DFT results

DFT-r2SCAN gives a (110)-oriented surface of cadmium tin phosphide chalcopyrite a surface energy of 0.70 J/m².
r2SCAN+rVV10 predicts that a (210)-oriented surface of cubic MgCd3S4 (No. 215) has a surface energy of 0.76 J/m².
r2SCAN+rVV10 predicts that a (111)-oriented surface of monoclinic CaSc2Te4 (No. 10) has a surface energy of 0.44 J/m².
DFT-r2SCAN predicts that the (081) surface of Hf3Nb2B6 (Cmmm) has a surface energy of 3.01 J/m².
DFT-r2SCAN gives a (11-20)-oriented surface of rhombohedral MnCo2Al4 (No. 166) a surface energy of 1.95 J/m².
r2SCAN+rVV10 predicts that a (001)-oriented surface of orthorhombic ThSn2 (No. 63) has a surface energy of 1.15 J/m².
DFT-r2SCAN predicts that a (0001)-oriented surface of rhombohedral Pd6Te (No. 166) has a surface energy of 1.00 J/m².
Measurements on ZnSe (F-43m) find a surface energy of 0.6 J/m² ((110) face, fracture energy, fracture experiments). DFT-r2SCAN gives a (10-10)-oriented surface of hexagonal zinc selenide a surface energy of 0.38 J/m².
r2SCAN+U predicts that the (11-20) surface of Mn3TeO6 (R-3) (remark: perhaps lowered by a distortion) has a surface energy of 0.97 J/m².
DFT-r2SCAN predicts that a (100)-oriented surface of tetragonal MgAl2Te4 (No. 82) has a surface energy of 0.45 J/m².
DFT-r2SCAN gives a (210)-oriented surface of orthorhombic TaNiP2 (No. 62) (non-spin-polarized) a surface energy of 1.64 J/m².
DFT-r2SCAN gives the (0001) surface of LaAgTe2 (P3m1) (remark: may be polar) a surface energy of 0.37 J/m².
DFT-r2SCAN gives a (100)-oriented surface of monoclinic Ca5Rh2 (No. 15) a surface energy of 0.64 J/m².
DFT-r2SCAN gives a (230)-oriented surface of orthorhombic Li3VO4 (lithium orthovanadate) (No. 31) a surface energy of 0.56 J/m².
DFT-r2SCAN predicts that a (101)-oriented surface of orthorhombic RuGa2 (No. 70) has a surface energy of 1.73 J/m².
r2SCAN+rVV10 gives the (100) surface of B20 CoSi (P213) (no spin) a surface energy of 2.42 J/m².
r2SCAN+rVV10 gives the (120) surface of MoF6 (Pnma) a surface energy of 0.14 J/m².
DFT-r2SCAN predicts that the (31-1) surface of Pt8Si2B (C2/m) has a surface energy of 1.62 J/m².
DFT-PBEsol predicts that a (100)-oriented surface of cubic Ti3ZnO (No. 221) has a surface energy of 1.68 J/m².
r2SCAN+rVV10 gives a (001)-oriented surface of tetragonal KCdAs (No. 129) a surface energy of 0.24 J/m².
r2SCAN+rVV10 predicts that a (010)-oriented surface of orthorhombic Bi2O2S (bismuth oxysulfide) (No. 58) has a surface energy of 0.66 J/m².
DFT-r2SCAN gives a (103)-oriented surface of tetragonal CaZn2Ge2 (No. 139) a surface energy of 0.49 J/m².
r2SCAN+rVV10 gives a (110)-oriented surface of layered perovskite strontium orthotitanate a surface energy of 1.20 J/m².
DFT-r2SCAN predicts that a (10-1)-oriented surface of monoclinic Cu2MgGeTeSe3 (No. 8) (remark: may be polar) has a surface energy of 0.45 J/m².
r2SCAN+rVV10 gives a (1-10)-oriented surface of triclinic HgIn6Te4 (No. 2) (remark: perhaps lowered by a distortion) a surface energy of 0.36 J/m².
r2SCAN+rVV10 predicts that a (0001)-oriented surface of hexagonal Hf5ZnSb3 (No. 193) has a surface energy of 1.81 J/m².
DFT-r2SCAN predicts that a (111)-oriented surface of tetragonal ScCu6Si2 (No. 123) has a surface energy of 1.55 J/m².
DFT-r2SCAN gives the (312) surface of Pd5GeSb (P4/mmm) a surface energy of 1.31 J/m².
DFT-r2SCAN gives the (01-12) surface of MnCoGa (P3m1) a surface energy of 1.67 J/m².
DFT-r2SCAN gives a (331)-oriented surface of cubic ZrAuIn (No. 216) (remark: may be polar) a surface energy of 1.70 J/m².
r2SCAN+rVV10 predicts that a (10-11)-oriented surface of trigonal BaSn2 (No. 164) has a surface energy of 0.67 J/m².
DFT-r2SCAN predicts that a (100)-oriented surface of monoclinic KTaS5 (No. 14) has a surface energy of 0.10 J/m².